Calculated properties

## O vacancy plus H close to the interface between monoclinic-phase HfO$_{2}$(001) and amorphous SiO$_{2}$, 0.2 Å into the monoclinic HfO2 from interface 1
TASK results
remark: one site in one model; shallow levels aren't counted; the passivant doesn't stay bonded at the defect; the defect moves or rebonds away from this site; includes a wider rearrangement of the stack; its depth differs with its charge
stable charge with the Fermi level at the VBM of monoclinic HfO2: 3 e
stable charge with the Fermi level at the CBM of monoclinic HfO2: -1 e